First-principles data

formula & space group & case & functional & remark & result & observed \\
\hline
hexagonal UPd2Al3 & P6/mmm & - & GGA-PBEsol & not the ground state & volume per atom 17 Å³ per atom & - \\
β-BaCu2S2 & - & +1.5% strain along [110], no Poisson relaxation & LDA & - & calculated direct gap Eg,dir 0.436 eV & unstrained BaCu2S2 (α, Pnma): band gap = 2.3 eV \\
CrNi2In & Pm-3m & - & GGA-PBEsol & - & N(E) within ~0.4 eV of EF 0.943 states/eV per atom; degree of spin polarisation around EF 27.85 %; maximum spin magnetic moment on a single atom 2.335 μB & - \\
LaAg3Sb2 & P-3m1 & +1.12% shear strain between [1-100] and [11-20] & vdW-DF2 & - & strain energy 0.333 meV per atom; shear stress 0.296 GPa & - \\
monoclinic FeCo4Ni8 & C2/m & - & GGA-PBEsol & - & distance from iron to the closest atom in its first coordination shell 2.450 Å; maximum distance from Fe to its first-shell neighbors 2.461 Å & - \\
rhombohedral AuSnBi & R-3m & - & r2SCAN+D3(BJ) & doubtful & unit cell dimension c 26.47 Å & - \\
monoclinic In5Br4I & C2/m & [001]–[010] shear strain: +1.2% & r²SCAN & - & mean distance to the closest neighbouring atom 3.231 Å; distance from iodine to the closest atom in its first coordination shell 3.459 Å; maximum distance from I to its first-shell neighbors 3.510 Å & - \\
rhombohedral Ti3PtS8 & R-3m & at 3 GPa & r2SCAN+D3(BJ) & - & volume change -6.138 % & - \\
rhombohedral Co3Ni & R-3m & (0001) biaxial strain, ε = -3% & GGA-PBEsol & - & net magnetization 1.4 Bohr magnetons per atom & - \\
trigonal Co2Ga3 & P-3m1 & - & r²SCAN & - & volume per atom 13 Å³ per atom & - \\
Li2CaPbCl6 & R3 & +1.5% uniaxial strain along [0001] & r²SCAN & doubtful & harmonic average of the effective mass of holes over crystal directions 2.650 m₀ & - \\
double perovskite Sc2MnNiO6 & - & - & PBEsol+DMFT & - & largest persistent d-electron local moment in the paramagnet 2.945 μB; highest instantaneous on-site magnetic moment of the d electrons 3.132 μB & - \\
triclinic LiMnPO5 & P-1 & - & r²SCAN & - & lattice constant a 5.086 Å; lattice constant b 5.183 Å; unit cell dimension c 6.814 Å; volumetric mass density 3.624 g cm⁻³; mean distance to the closest neighbouring atom 1.648 Å & - \\
Zn2SnSiBi4 & I-4 & - & PET-OMAD-S (machine-learned potential) & - & elastic constant C44 22.86 GPa; polycrystalline Poisson's ratio ν (Hill average) 0.323; isotropic aggregate VP 3.005 km s⁻¹; transverse wave speed cT in a polycrystalline solid 1.535 km s⁻¹; Debye temperature from elastic wave velocities 161.3 K & - \\
FeI3 & P-31m & - & PBEsol+SOC & - & net magnetization 1.1 Bohr magnetons per atom & - \\
BSc3N4 & Imm2 & - & revTPSS & - & harmonic average of the effective mass of holes over crystal directions 0.716 m₀ & - \\
rhombohedral Cs4CdSc2Cl12 & R-3m & - & HSE & - & calculated direct gap Eg,dir 5.024 eV & - \\
hexagonal BN & P-6m2 & uniaxially strained by +3% along [1-100] & rev-vdW-DF2 & - & electron band mass 0.75 m₀ & - \\
Co6Fe3Al2In & Immm & -0.75% uniaxial strain along [100] & GGA-PBEsol & - & volume per atom 12 Å³ per atom & - \\
hexagonal PbTe & P63/mmc & - & HSE12s & - & calculated direct gap Eg,dir 0.446 eV & PbTe (rocksalt, Fm-3m): smallest direct gap = 0.32 eV (300 K) \\
trigonal Cd2Zn4SeTe5 & P3m1 & - & vdW-DF-C09 & - & volume per atom 30 Å³ per atom & - \\
tetragonal Rb2InH5 & P4/mmm & - & r²SCAN & - & electron band mass 0.41 m₀ & - \\
tetragonal MoIr3Al2 & P4/mmm & - & HSE & - & N(E) within ~0.2 eV of EF 0.129 states/eV per atom & - \\
tetragonal CsNaLiNiO2 & I-4m2 & - & r²SCAN & - & net magnetization 0.2 Bohr magnetons per atom & - \\
rhombohedral In4Al3As4P3 & R3m & at 6 GPa & GFN1-xTB (tight binding) & - & volume per atom 23 Å³ per atom & - \\
tetragonal PdIn3Bi3 & I4mm & - & GGA-PBEsol & - & E_form -0.1 eV per atom & - \\
tetragonal Al5As4P & I-4 & - & PET-OMAD-S (machine-learned potential) & - & lowest zone-center optical phonon frequency (negative if imaginary) 106.8 cm⁻¹ & - \\
trigonal TlNiAlF6 & P312 & +3.6% biaxial strain in (0001), no Poisson relaxation & r²SCAN & doubtful & electron band mass 5.79 m₀ & - \\
rhombohedral AsSb2S4 & R-3m & - & optB86b-vdW & doubtful: it includes the strain energy of another functional's geometry & E_form -0.2 eV per atom & - \\
tetragonal Co2NiAl5 & I4mm & - & GGA-PBEsol & - & volume per atom 12 Å³ per atom & - \\
Ni3Cu3Ga2 & Pmmm & - & GGA-PBEsol & - & volume per atom 11 Å³ per atom & - \\
Li2AlGaSe4 & I-4 & - & r²SCAN & - & electron band mass 0.31 m₀ & - \\